Computed values

amorphous InGaZnO₄ quenched at 270 K/ps, O atom (bonded to 2 In and 2 Zn; 3.63 Å from the defect) at an O vacancy (charge +2; the missing O was bonded to 1 In and 3 Zn; nearest metals Zn at 1.9 Å, Zn at 2.1 Å, In at 2.6 Å, Zn at 2.9 Å and Ga at 3.3 Å) by r²SCAN (remark: such values missed their lab check; a learned potential made the glass; includes a lasting rearrangement of the glass) → ¹⁷O quadrupolar coupling constant C_Q 4.77 MHz, quadrupolar asymmetry 0.77
*CH₃C(O)CC(CH)O + *O → *CH₂C(O)CC(CH)O + *OH on Mo(110) by RPBE//rev-vdW-DF2 → activation energy Ea (reference: reactants adsorbed separately) 1.61 eV
amorphous In₂O₃ (a-In₂O₃), O atom (bonded to 3 In; 2.00 Å from the defect) at an O vacancy (charge +2; the missing O was bonded to 4 In; nearest metals In at 2.2 Å, In at 2.4 Å, In at 2.4 Å, In at 2.7 Å and In at 4.0 Å) by LAK on r²SCAN geometries (remark: such values missed their lab check; a learned potential made the glass) → ¹⁷O quadrupolar coupling constant C_Q 3.77 MHz
the gas-phase dissociative ionization e⁻ + HfMe(NMe2) → Hf(NMe2)⁺ + CH3 + 2 e⁻ by B2GP-PLYP-D3(BJ)//ωB97X-D3(BJ) (remark: not checked against measurements; the spin-orbit correction may lower a closed shell slightly too much) → thermodynamic threshold (T = 0 K) 8.82 eV
the gas-phase reaction CH2ICHO → CH2CO + HI by CCSD(T)//ωB97M-V (remark: the same calculation in ωB97M-V missed its lab check on main-group barriers) → Eyring activation enthalpy at 298 K (single step) 218.4 kJ mol⁻¹
α-cristobalite SiO₂(101) with 4.9 Q³ silanols/nm², C atom (in C4H10AlO; bonded to 3 H and Al) of the adsorbed product of the step O-H* + AlMe2(OiPr) → O-AlMe(OiPr)* + CH4, adsorbate coverage of 0.61 per nm² by PBEsol ΔSCF on r²SCAN+rVV10 geometries (remark: its lab check passed, but had no case like this; the product may have lower forms) → binding energy Eb of the carbon 1s level with respect to the vacuum level of the surface without adsorbates (calibrated to one measured line) 289.13 eV
the first transition state in the aqueous cleavage of the Si-N bond of Si(NHSiH3)F2-NHSiH3 (a cluster model of silicon nitride) by water, 3 further explicit waters, in pure water, associative path; at this point: Si-O forms by ωB97M-V/SMD//B3LYP-D4 → Wiberg bond index of the Si–N bond to the leaving group 0.80, IAO net charge q(Si) of the central atom 1.91 e, net atomic charge of the leaving N from IAO population analysis -1.20 e, Wiberg bond index (WBI) for the incipient Si–O bond 0.16
lone Ni atom on a substrate-free pristine 1T-PtSe₂ single layer by rev-vdW-DF2 on r²SCAN+rVV10 geometries (remark: the same calculation in r2SCAN+rVV10 missed its lab check; may not be converged) → energy at the penetration transition state, referenced to the free atom -1.57 eV
3C-SiC, Te replacing C (Te_{C}), charge +2, defect conc. 1E20 cm-3, w/o free-carrier scattering by HSE06 (partly with r²SCAN force constants) + T-matrix and Boltzmann transport (remark: the same calculation in r2SCAN missed its lab check on dopants that give free carriers; the defect's scattering is probably a little low; may not be converged in the phonon mesh) → phonon thermal conductivity at 300 K with defect-induced force-constant changes but no mass difference 326 W/m·K
two-atom system of uncharged Nb and Te in free space, pair energy minus the sum of the isolated-atom energies, lowest state found by scalar-relativistic CCSD(T) (remark: not checked against measurements) → interaction potential at an internuclear distance of 2.4 Å -3.888 eV
diamond cubic Si in Fd3̄m, no. 227, substitutional Zn atom (Zn_{Si}), charge -1, spin 1/2, about Cs symmetry, nucleus: Si with 3 Si at 2.34 to 2.35 Å and 1 Zn at 2.50 Å, with the most spin by HSE (remark: the isotropic part lacks core polarization) → eigenvalue of A(²⁹Si) closest to zero -91.7 MHz, middle principal silicon-29 HFC value by magnitude -92.1 MHz, largest-magnitude principal component of A(²⁹Si) -214 MHz
L10 TiAl(111) with one adsorbed C atom per cell, cell cross-section parallel to the surface: 111 Å² by LAK + Boltzmann transport (remark: the same calculation in r2SCAN missed its lab check on pure metals) → drift-momentum loss fraction 1 − p on electron scattering (specular = 0) 0.914, current-direction-averaged slope of film resistivity versus inverse thickness per surface, thick-film limit 16.66 μΩ cm nm, thickness-normalized surface resistivity contribution, Δρ·t per surface, thick film, [11̄0] current direction 13.09 μΩ cm nm, thickness-normalized surface resistivity contribution, Δρ·t per surface, thick film, [112̄] current direction 20.22 μΩ cm nm, diffuse scattering cross-section per defect, σ_diff 11.8 Å², increase in ρt over the clean surface, normalized to 1 defect per nm² 2.16 μΩ cm nm
the reaction SiH3N(CH3)2* → SiH2N(CH3)2* + H* on Si-terminated TaSi2(10-12) by optB88-vdW//rev-vdW-DF2 (remark: not checked against measurements) → reaction energy at infinite separation of the adsorbed species -0.52 eV
amorphous mixed oxide of indium, gallium and zinc in the atomic proportions 1:4:1, O atom (neighbours Ga at 1.86 Å (which has 4 O), Ga at 1.88 Å (3 O), Zn at 2.12 Å (4 O), Ga at 2.19 Å (5 O); 3.27 Å from the defect) at an O vacancy (charge +1; the missing O was bonded to 1 In and 3 Ga; nearest metals Ga at 1.8 Å, Ga at 2.1 Å, Ga at 2.5 Å, In at 2.5 Å and Ga at 3.2 Å) by HSE06 on r²SCAN geometries (remark: not checked against measurements; a learned potential made the glass; this form is never the stable one in HSE06) → ¹⁷O isotropic hyperfine coupling constant -34.0 MHz, smallest-magnitude ¹⁷O A-tensor principal component -25.2 MHz, ¹⁷O hyperfine tensor eigenvalue of second-largest magnitude -25.5 MHz, principal ¹⁷O HFCC (largest in magnitude) -51.4 MHz
CpH(ads) on Rh(211) by detailed balance with unit sticking on RPBE//rev-vdW-DF2 (remark: the same calculation in rev-vdW-DF2 missed its lab check on binding energies) → common logarithm of the desorption rate coefficient k_des in s⁻¹ at 200 °C 2.3, common logarithm of the desorption rate coefficient k_des in s⁻¹ at 300 °C 5.0, common logarithm of the desorption rate coefficient k_des in s⁻¹ at 400 °C 6.8
fluorinated monoclinic HfO2(-111), with 18.3 F per nm², surface F atom (bonded to Hf; 0.5 Å below the adsorbate-free surface's top heavy atom) beside intact adsorbed MoO2Cl2, coverage 0.76 per nm² by HSE06 ΔSCF on r²SCAN+rVV10 geometries (remark: its lab check passed, but had no case like this; the surface is metastable, as it has a lower form; a bond of the surface opens) → binding energy Eb of the fluorine 1s level with respect to the vacuum level of the surface without adsorbates (calibrated to one measured line) 691.15 eV